compound & symmetry & case & functional & remark & result \\
\hline
gaseous TaCl4(Me-amd) & - & name: tetrachloro(N,N'-dimethylacetamidinato)tantalum & ωB97M-V//ωB97X-D3(BJ) & - & N 2p contribution to the orbital from which the electron is removed in vertical ionisation 77 %; H 1s contribution to the orbital from which the electron is removed in vertical ionisation 10 %; Cl 3p contribution to the orbital from which the electron is removed in vertical ionisation 8 %; root-mean-square (RMS) radius of the orbital from which the electron is removed in vertical ionization 1.9 Å \\
Al7BN8 & Cm & interstitial Ta, an ordered alloy & DD-RSH-CAM & a lower state may be missing; spin-orbit coupling matters here, and is left out; less sure for a partly filled d or f shell; the carriers may be the host's own; a charge may not be stable; this method missed its lab check & charge-state transition level (−1/−2) referenced to the VBM 5.54 eV; charge-state transition level (−1/−2) under the CBM 0.35 eV \\
originally adsorbate-free Ge(100) with buckled dimer rows in p(2×2) order, with 7.8 I nm⁻² added by adsorption & - & reaction 1/2 I2(g) → I(surface), 1.28 nm² cell & HSE06//r2SCAN+rVV10 & r2SCAN+rVV10 missed its lab check on metals; a rebuilt layer, which a real surface needn't reach & average reaction energy from zero to this coverage -1.01 eV; avg. reaction energy, initial coverage 6.2 nm⁻², final coverage as stated 0.28 eV \\
F-modified m-ZrO₂(001) with 7.5 nm⁻² bridge-bonded F, after 2:1 F-for-O substitution of 5.6 O nm⁻² & - & reaction O(surface) + F2(g) → 2 F(surface) + 1/2 O2(g), 1.07 nm² cell & HSE06//r2SCAN+rVV10 & not checked against measurements & average reaction energy from zero to this coverage -4.42 eV \\